DFT results

Formula, Case, Theory, Shortest bond from adsorbate C to surface Ru [Å], C-C bond length within the adsorbate [Å], C-O bond length within the adsorbate [Å]
CCO adsorbed on Ru(0001) with an O precoverage of 13.8 nm⁻², 1.02 nm² of surface per periodic cell, rev-vdW-DF2, 2.01, 1.34, 1.15